Simulation summary

DFT-r2SCAN run on CrFe2Ir3 (Cmmm) finished: E_f = -0.2 eV atom⁻¹
DFT-r2SCAN run on orthorhombic CaSc2S4 (Cmcm) finished: E_f = -2.3 eV atom⁻¹
r2SCAN+rVV10 run on orthorhombic CaZnBr4 (Cmcm) finished: E_f = -1.6 eV atom⁻¹
r2SCAN+rVV10 run on NH4CsI2 (I41/amd) finished: E_f = -0.8 eV atom⁻¹
DFT-r2SCAN run on Ta2Mo3 (I4/mmm) finished: E_f = -0.2 eV atom⁻¹
r2SCAN+rVV10 run on triclinic C14H14N4 (P-1) finished: E_f = 0.0 eV atom⁻¹
DFT-r2SCAN run on tetragonal NbGa2 (I41/amd) finished: E_f = -0.3 eV atom⁻¹
DFT-r2SCAN run on tetragonal Sr2NpO2N2 (I4/mmm) finished: E_f = -2.3 eV atom⁻¹
r2SCAN+rVV10 run on monoclinic MgSbS2Cl (C2/m) finished: E_f = -1.2 eV atom⁻¹
DFT-r2SCAN run on orthorhombic AgSc(SeO3)2 (Pnma) finished: E_f = -1.5 eV atom⁻¹
r2SCAN+rVV10 run on tetragonal Rb2PaI5Br (I4mm) finished: E_f = -1.5 eV atom⁻¹
DFT-r2SCAN run on hexagonal Y5Zr3Ni16As12 (P-62m) finished: E_f = -0.9 eV atom⁻¹
r2SCAN+rVV10 run on Cs3LaCe2Te6 (C2/m) finished: E_f = -1.7 eV atom⁻¹
r2SCAN+rVV10 run on monoclinic KAgSrCl4 (P21/m) finished: E_f = -2.0 eV atom⁻¹
r2SCAN+rVV10 run on trigonal Pt3P2S8 (P-3m1) finished: E_f = -0.4 eV atom⁻¹
DFT-r2SCAN run on monoclinic Ag2Ga3Al4 (C2/m) finished: E_f = 0.1 eV atom⁻¹
DFT-r2SCAN run on rhombohedral Li4Dy3ScS8 (R-3m) finished: E_f = -2.1 eV atom⁻¹
r2SCAN+rVV10 run on tetragonal Cs2ZrI2Br4 (I4/mmm) finished: E_f = -1.8 eV atom⁻¹
DFT-r2SCAN run on trigonal Zr2Rh12P7 (P-3) finished: E_f = -0.9 eV atom⁻¹
DFT-r2SCAN run on LiSrInO3 (P21/m) finished: E_f = -2.3 eV atom⁻¹
DFT-r2SCAN run on tetragonal Ag5Au4Ge (P4/mmm) finished: E_f = 0.0 eV atom⁻¹
DFT-r2SCAN run on monoclinic Ag8Te2S (C2/m) finished: E_f = 0.0 eV atom⁻¹
DFT-r2SCAN run on cubic NbWCr4 (F-43m) finished: E_f = 0.2 eV atom⁻¹
DFT-r2SCAN run on rhombohedral Li4Sc3GaS8 (R-3m) finished: E_f = -1.8 eV atom⁻¹
DFT-r2SCAN run on trigonal Li7In2 (P-3m1) finished: E_f = -0.3 eV atom⁻¹
r2SCAN+rVV10 run on W3MoSe4S4 (P3m1) finished: E_f = -0.8 eV atom⁻¹
DFT-r2SCAN run on SrNi3Ge2 (C2/m) finished: E_f = -0.4 eV atom⁻¹
DFT-r2SCAN run on tetragonal AgCu2TaS4 (I-42m) finished: E_f = -0.6 eV atom⁻¹
DFT-r2SCAN run on orthorhombic Rb3ZnSn4 (Pmmn) finished: E_f = -0.3 eV atom⁻¹
r2SCAN+U run on clinoatacamite dicopper chloride trihydroxide finished: E_f = -1.0 eV atom⁻¹ [measured: Cu2(OH)3Cl (atacamite, Pnma): formation enthalpy -0.9545 eV/atom]
DFT-r2SCAN run on tetragonal BaMg4Zn4 (P42/nmc) finished: E_f = -0.1 eV atom⁻¹
DFT-r2SCAN run on orthorhombic Mg5In3 (Cmmm) finished: E_f = -0.1 eV atom⁻¹